DFT results

Formula & System & Functional & Remark & Effective correlation energy U for defect charge q = 0 [eV] \\
\hline
interstitial H near the SiO2/Al0.25Ga0.75N interfaces on both polar faces & d = 1.5 Å into a-SiO2 from the metal-polar (0001) Al0.25Ga0.75N interface (#1), bound to 1 O (q = +1) and to 1 Ga (q = -1) & HSE06 hybrid DFT & one site in one model; the H stays a proton, with its electrons on the stack's own atoms; this method missed its lab check & -1.76 \\